Al1 In1 P2 (space group P3m1), -1.6% (0001) biaxial strain by PBEsol => volume 22.3 Å³ per atom
As2 B1 Ga1 (space group R3m), -2.25% (0001) biaxial strain by LDA (remark: doubtful: the gap is so narrow that the bands may be crossed or inverted) => calculated band gap 0.03 eV
Cd2 S1 Te1 (space group P$\bar{4}$m2), +0.75% (001) biaxial strain by PBE+D3(BJ) => volume 29.7 Å³ per atom
Ge1 In2 Li1 (space group Fm$\bar{3}$m) by PBEsol => density of states within about 0.2 eV of the Fermi level 0.531 states/eV per atom, mean Fermi velocity 6.528 10⁵ m/s, elastic constant C11 34.04 GPa, elastic constant C12 50.78 GPa, elastic constant C44 10.25 GPa